Computed values

Within r²SCAN, HfO2 (space group Pca21) (polar orthorhombic structure, axes b < c < a, in shear on (110) along [001], other stresses relaxed) is found to have a min. optical phonon freq. (Γ point, 8.8% shear strain, imaginary if < 0) of 2.58 THz.
Within r²SCAN, Cu (space group Fm-3m) (in shear on (110) along [001], other stresses relaxed) (remark: past the first instability in r2SCAN) is found to have a lowest phonon frequency at 17.5% shear strain (small-supercell wavevectors, translational modes excluded, negative if imaginary) of 1.22 THz.
Within r²SCAN, CoAl (space group Pm-3m) (in hydrostatic tension) (remark: run without spin, though a magnetic state lies lower at the highest stress) is found to have a lowest phonon frequency at 12% mean linear strain (small-supercell wavevectors, translational modes excluded, negative if imaginary) of 2.84 THz.
Within r²SCAN, TaC (space group Fm-3m) (in shear on (001) along [110], other stresses relaxed) is found to have a lowest phonon frequency at 14% shear strain (small-supercell wavevectors, translational modes excluded, negative if imaginary) of 2.00 THz and a lowest phonon frequency at 17.5% shear strain (small-supercell wavevectors, translational modes excluded, negative if imaginary) of 1.30 THz.
Within r²SCAN, Mo2C (space group Pbcn) (ζ-Fe2N-type structure, axes a < c < b, in tension along [001], other stresses relaxed) is found to have a minimum phonon frequency over q-points commensurate with a small supercell at a tensile strain of 10% (excluding acoustic modes at Γ, imaginary given as negative) of 2.70 THz and a minimum phonon frequency over q-points commensurate with a small supercell at a tensile strain of 12.5% (excluding acoustic modes at Γ, imaginary given as negative) of 1.83 THz.
Within r²SCAN, Ti5Si3 (space group P63/mcm) (Mn5Si3-type structure, in tension along [10-10], other stresses relaxed) is found to have a lowest zone-center optical phonon frequency under 15% tensile strain (negative = imaginary) of 2.63 THz and a lowest zone-center optical phonon frequency under 17.5% tensile strain (negative = imaginary) of 1.21 THz.
Within r²SCAN, Pd2Si (space group P-62m) (Fe2P-type structure, in tension along [0001], other stresses relaxed) is found to have a minimum phonon frequency over q-points commensurate with a small supercell at a tensile strain of 10% (excluding acoustic modes at Γ, imaginary given as negative) of 1.00 THz.
Ge3N4 (space group P63/m) (β-Si3N4-type structure, in tension along [0001], other stresses relaxed) was studied in r²SCAN, where its minimum phonon frequency over q-points commensurate with a small supercell at a tensile strain of 17.5% (excluding acoustic modes at Γ, imaginary given as negative) equals 2.77 THz.
Within PBEsol, Co (space group P63/mmc) (in tension along [0001], other stresses relaxed) is found to have a minimum phonon frequency over q-points commensurate with a small supercell at a tensile strain of 7.5% (excluding acoustic modes at Γ, imaginary given as negative) of 2.52 THz and a minimum phonon frequency over q-points commensurate with a small supercell at a tensile strain of 10% (excluding acoustic modes at Γ, imaginary given as negative) of 0.90 THz.
RuSi (space group Pm-3m) (under a constant hydrostatic pressure of 8 GPa, in shear on (110) along [001], other stresses relaxed, stress and strain counted from the hydrostatic state) was studied in r²SCAN, where its lowest phonon frequency at 7% shear strain (small-supercell wavevectors, translational modes excluded, negative if imaginary) equals 3.76 THz and its lowest phonon frequency at 10.5% shear strain (small-supercell wavevectors, translational modes excluded, negative if imaginary) equals 2.44 THz.
BN (space group P63/mmc) (layered hexagonal structure, in tension along [2-1-10], other stresses relaxed) was studied in r2SCAN+rVV10, where its minimum phonon frequency over q-points commensurate with a small supercell at a tensile strain of 18.8% (excluding acoustic modes at Γ, imaginary given as negative) equals 1.63 THz and its minimum phonon frequency over q-points commensurate with a small supercell at a tensile strain of 22.5% (excluding acoustic modes at Γ, imaginary given as negative) equals 2.16 THz.